At the r²SCAN level, an O atom (bonded to 1 Ga and 2 Zn; 2.63 Å from the defect) at an O vacancy holding one H (charge -1; as H on metal; the missing O was bonded to 1 In and 2 Ga; nearest metals Ga at 1.5 Å, In at 1.6 Å, Ga at 2.3 Å, Ga at 3.3 Å and Zn at 3.6 Å) in amorphous In-Ga-Zn-O (In:Ga:Zn = 1:4:1) (remark: not checked against measurements; a learned potential made the glass; metals trap two of the electrons, and in HSE06 such forms are almost never as stable as charge +1; without the cell's charged background, about 0.2 eV higher per unit of positive charge; with the core hole its sign may differ) shows an initial-state O 1s core-level binding energy shift relative to the O average in the defect-free film of -0.20 eV and an O 1s binding energy shift without final-state effects, relative to the same atom in the absence of the defect of -0.06 eV. According to HSE06 ΔSCF on r²SCAN+rVV10 geometries, an F atom (bonded to P of the surface) of reacted XeF2 (split into Xe (with no bond to the surface), F (on P) and F (on In)) on bare InP(110) (coverage 0.68 per nm²) (remark: its lab check passed, but had no case like this; other products may be lower) has a F 1s binding energy (referenced to the vacuum level of the adsorbate-free surface, calibrated to one measured line) of 690.68 eV. At the r²SCAN level, an O atom (bonded to 2 In and 1 Ga; 2.95 Å from the defect) at an O vacancy holding one H (charge -1; as H on metal; the missing O was bonded to 4 In; nearest metals In at 1.9 Å, In at 2.0 Å, In at 2.3 Å, In at 2.3 Å and Ga at 3.5 Å) in amorphous In-Ga-Zn-O (In:Ga:Zn = 3:1:2) (remark: not checked against measurements; a learned potential made the glass; metals trap two of the electrons, and in HSE06 such forms are almost never as stable as charge +1; without the cell's charged background, about 0.2 eV higher per unit of positive charge; with the core hole its sign may differ) shows an initial-state O 1s core-level binding energy shift relative to the O average in the defect-free film of -0.58 eV and an O 1s binding energy shift without final-state effects, relative to the same atom in the absence of the defect of -0.20 eV. According to HSE06 ΔSCF, a Si atom (bonded to 4 O at 1.57 to 1.81 Å; 0.0 Å from the defect's centre; 4.0 Å into the amorphous SiO2 from the interface) at a Si dangling bond (backed by three O) (charge +1; 4.0 Å into the amorphous SiO2 from the interface) in a stack of SiO2 on Si(110) (remark: atoms' shifts narrowly missed their lab check; one small model of the interface; atoms move off their sites; the frozen core made Si's shifts 12% too large in test molecules) has a Si 2p BE shift vs. the same atom without the defect of 2.12 eV. According to HSE06, an O vacancy in periclase (magnesium monoxide) (charge +1, spin 1/2, about Oh symmetry, nucleus: Mg with 5 O at 2.01 to 2.09 Å, with the most spin, mean of 6 alike) (remark: the isotropic part lacks core polarization) has a smallest-magnitude principal value of the ²⁵Mg hyperfine tensor of -8.91 MHz, a ²⁵Mg A-tensor eigenvalue ranked second by absolute value of -8.91 MHz and a principal value of A(²⁵Mg) with the greatest magnitude of -13.0 MHz. According to r²SCAN+rVV10, the reaction SiH3(NiPr2) → SiH2(NiPr2)* + H* (SiH3(NiPr2) = (diisopropylamino)silane) at a full inhibitor layer of (dimethylamino)trimethylsilane (bound by SiMe3(NMe2) → SiC5H14N* + ½ H2; 2.0 per nm²), less one molecule per cell, on W(110) (clean surface) (simulation cell cross-section 1.48 nm²) has a QTAIM charge of the reacting W atom at the transition state of 0.14 e, a QTAIM charge of the reacting Si atom at the transition state of 1.55 e and a QTAIM charge of the reacting H atom at the transition state of -0.41 e. According to ωB97X-D3(BJ), gaseous MoCl3(OEt)⁺ (doublet, cation of: trichloro(ethoxo)molybdenum) has a shortest central atom–ligand distance d(Mo–Cl) of 2.170 Å, a longest Mo(center)–Cl(ligand) distance of 2.182 Å, a Mo–O interatomic distance of 1.749 Å, a smallest Cl–Mo–Cl bond angle of 103 deg, a θ<sub>max</sub>(Cl–Mo–Cl) of 110 deg and a minimum Cl-Mo-O angle of 104 deg. According to optB88-vdW//rev-vdW-DF2, the BCl<sub>2</sub> adsorbate on Ru(0001) (remark: the same calculation in rev-vdW-DF2 missed its lab check; some starts fell apart, so it may be short-lived) has a ΔE<sub>f</sub> (vs. HCl(g), BH<sub>3</sub>(g), H<sub>2</sub>(g)) of -3.16 eV.